First-principles data

When Al substituting for Co at the coincidence interface of Si-terminated CoSi2(111) with Ru(0001) (substituting on the most open Co site, one solute atom per 0.86 nm², matched at 7:13 surface cells, rotated by 5.2°, Ru strained by 2% and 2%) is calculated with r2SCAN (remark: not checked against measurements; an idealized interface, with no sites tried inside the Ru), the energy change on moving the solute from a substitutional site in bulk CoSi2 to the segregation site is -1.86 eV. When S substituting for Co at the Σ3 (112)[1-10] symmetric tilt grain boundary in fluorite CoSi2 (one solute atom per 1.04 nm²) is calculated with PBEsol (remark: not checked against measurements), the energy of the solute at its most stable segregation site minus that on a substitutional site in bulk CoSi2 is -0.61 eV. We ran r2SCAN on Al-for-Si substitution at the Si-terminated CoSi2(111)/Ta-terminated TaN(0001) (WC-type) CSL interface (substituting on the most open Si site, one solute atom per 0.86 nm², matched at 7:12 surface cells, rotated by 10.9°, TaN strained by -2.2% and -2.2%) (remark: not checked against measurements; an idealized interface, with no sites tried inside the TaN) and found that its energy change on moving the solute from a substitutional site in bulk CoSi2 to the segregation site is 0.57 eV. We ran PBEsol on Si substituting for Co at the coincidence interface of Si-terminated CoSi2(111) with β-Si3N4(0001) (one antisite atom per 0.49 nm², matched at 4:1 surface cells, rotated by 0°, Si3N4 strained by -1.2% and -1.2%) (remark: not checked against measurements; an idealized interface, with no sites tried inside the Si3N4) and found that its energy of the solute at its most stable segregation site minus that on a substitutional site in bulk CoSi2 is -0.88 eV.